First-principles data

Within PET-OMat-S (machine-learned potential), Sn3Ge3Si2 (space group R3m) is found to have a bulk elastic modulus of 50 GPa. HfZrRuCo (space group F-43m) was studied in r2SCAN, where its bulk elastic modulus equals 168 GPa. Ta2NiMo6 (space group C2/m) was studied in EAM (force field), where its bulk elastic modulus equals 217 GPa. YInPt2O7 (space group Imma) was studied in r2SCAN, where its bulk elastic modulus equals 216 GPa. Mg3Sn2Se2Te3 (space group C2/m) was studied in PBEsol, where its bulk elastic modulus equals 50 GPa. Within PET-OMat-S (machine-learned potential), EuNi (space group Cmcm) is found to have a bulk elastic modulus of 44 GPa. Within HSE06, Ag4Sn (space group C2/m) is found to have a bulk elastic modulus of 83 GPa. Ba2Ag4InSi3 (space group P-4m2) was studied in PBEsol, where its bulk elastic modulus equals 70 GPa. Ti4Ir2Co (space group R-3m) was studied in PET-OMat-S (machine-learned potential), where its bulk elastic modulus equals 169 GPa. Cs4Rb2SbP (space group P-6m2) (keeping the Cs4K2SbP lattice) was studied in PBEsol, where its bulk elastic modulus equals 14 GPa. Within PET-OMAD-S (machine-learned potential), Au4Ag2Sn3 (space group C2/m) is found to have a bulk elastic modulus of 92 GPa. KAcFeH6 (space group P3m1) was studied in PET-OMat-S (machine-learned potential), where its bulk elastic modulus equals 25 GPa.